Task: estimate the scalar-relativistic MP2 result for the Ca–Hg pair (neutral atoms, isolated) (energy: CM frame, scattering: classical, potential: repulsive part, state: lowest found) (remark: not checked against measurements).
Answer: transport cross section at 100 eV 4.70 Å²

Task: estimate the scalar-relativistic CCSD(T) result for an isolated pair of neutral Y and Cs atoms (lowest electronic state found, classical scattering by the repulsive part of the potential, by centre-of-mass energy) (remark: not checked against measurements; less sure, as one determinant describes the pair poorly).
Answer: transport cross section at 100 eV 6.14 Å², transport cross section at 300 eV 3.69 Å², transport cross section at 1000 eV 1.93 Å² and transport cross section at 3000 eV 1.03 Å²

Task: estimate the scalar-relativistic r2SCAN result for the F–Au pair (neutral atoms, isolated) (energy: CM frame, scattering: classical, potential: repulsive part, state: lowest found) (remark: not checked against measurements).
Answer: transport cross section at 100 eV 3.20 Å², transport cross section at 300 eV 1.98 Å², transport cross section at 1000 eV 1.04 Å² and transport cross section at 3000 eV 0.511 Å²

Q: What does scalar-relativistic LDA give for the Na–Cl pair (neutral atoms, isolated) (energy: CM frame, scattering: classical, potential: repulsive part, state: lowest found) (remark: not checked against measurements)?
A: The transport cross section at 100 eV is 2.54 Å², the transport cross section at 300 eV is 1.38 Å², the transport cross section at 1000 eV is 0.643 Å² and the transport cross section at 3000 eV is 0.256 Å².

Q: What does scalar-relativistic ωB97M-V give for the Br–Cs pair (neutral atoms, isolated) (energy: CM frame, scattering: classical, potential: repulsive part, state: lowest found) (remark: not checked against measurements)?
A: The transport cross section at 100 eV is 5.74 Å², the transport cross section at 300 eV is 3.45 Å², the transport cross section at 1000 eV is 1.84 Å² and the transport cross section at 3000 eV is 0.959 Å².

Task: estimate the scalar-relativistic MP2 result for the Be–Nb pair (neutral atoms, isolated) (energy: CM frame, scattering: classical, potential: repulsive part, state: lowest found) (remark: not checked against measurements).
Answer: transport cross section at 100 eV 2.22 Å², transport cross section at 300 eV 1.20 Å², transport cross section at 1000 eV 0.529 Å² and transport cross section at 3000 eV 0.212 Å²

Q: What does scalar-relativistic ωB97M-V give for the Pd–Hf pair (neutral atoms, isolated) (energy: CM frame, scattering: classical, potential: repulsive part, state: lowest found) (remark: not checked against measurements)?
A: The transport cross section at 100 eV is 4.84 Å², the transport cross section at 300 eV is 3.24 Å², the transport cross section at 1000 eV is 1.93 Å² and the transport cross section at 3000 eV is 1.10 Å².

Q: What does scalar-relativistic LDA give for the Ni–Kr pair (neutral atoms, isolated) (energy: CM frame, scattering: classical, potential: repulsive part, state: lowest found) (remark: not checked against measurements)?
A: The transport cross section at 100 eV is 3.64 Å², the transport cross section at 300 eV is 2.33 Å², the transport cross section at 1000 eV is 1.32 Å² and the transport cross section at 3000 eV is 0.676 Å².

Task: estimate the scalar-relativistic MP2 result for an isolated pair of neutral Ti and Cd atoms (lowest electronic state found, classical scattering by the repulsive part of the potential, by centre-of-mass energy) (remark: not checked against measurements).
Answer: transport cross section at 100 eV 4.27 Å², transport cross section at 300 eV 2.58 Å², transport cross section at 1000 eV 1.40 Å² and transport cross section at 3000 eV 0.719 Å²

Task: estimate the scalar-relativistic MP2 result for the Lu–Os pair (neutral atoms, isolated) (energy: CM frame, scattering: classical, potential: repulsive part, state: lowest found) (remark: not checked against measurements; less sure, as one determinant describes the pair poorly; far from CCSD(T), as second order isn't enough).
Answer: transport cross section at 100 eV 4.90 Å² and transport cross section at 300 eV 3.40 Å²

Q: What does scalar-relativistic CCSD(T) give for an isolated pair of neutral La and Ta atoms (lowest electronic state found, classical scattering by the repulsive part of the potential, by centre-of-mass energy) (remark: not checked against measurements)?
A: The transport cross section at 100 eV is 5.64 Å², the transport cross section at 300 eV is 3.72 Å² and the transport cross section at 1000 eV is 2.15 Å².

Task: estimate the scalar-relativistic CCSD(T) result for the La–Hf pair (neutral atoms, isolated) (energy: CM frame, scattering: classical, potential: repulsive part, state: lowest found) (remark: not checked against measurements).
Answer: transport cross section at 100 eV 5.71 Å², transport cross section at 300 eV 3.71 Å² and transport cross section at 1000 eV 2.13 Å²

Q: What does scalar-relativistic PBE0 give for an isolated neutral Li–Li atom pair (energy: CM frame, scattering: classical, potential: repulsive part, state: lowest found) (remark: not checked against measurements)?
A: The transport cross section at 100 eV is 0.605 Å², the transport cross section at 300 eV is 0.212 Å² and the transport cross section at 1000 eV is 0.0490 Å².

Q: What does scalar-relativistic PBE0 give for an isolated neutral Fe–Fe atom pair (energy: CM frame, scattering: classical, potential: repulsive part, state: lowest found) (remark: not checked against measurements)?
A: The transport cross section at 100 eV is 2.89 Å², the transport cross section at 300 eV is 1.84 Å², the transport cross section at 1000 eV is 1.01 Å² and the transport cross section at 3000 eV is 0.540 Å².

Q: What does scalar-relativistic CCSD(T) give for the As–Ba pair (neutral atoms, isolated) (energy: CM frame, scattering: classical, potential: repulsive part, state: lowest found) (remark: not checked against measurements; less sure, as one determinant describes the pair poorly)?
A: The transport cross section at 100 eV is 5.32 Å² and the transport cross section at 300 eV is 3.25 Å².

Q: What does scalar-relativistic LDA give for an isolated neutral Br–Br atom pair (energy: CM frame, scattering: classical, potential: repulsive part, state: lowest found) (remark: not checked against measurements)?
A: The transport cross section at 100 eV is 4.43 Å², the transport cross section at 300 eV is 2.71 Å², the transport cross section at 1000 eV is 1.45 Å² and the transport cross section at 3000 eV is 0.761 Å².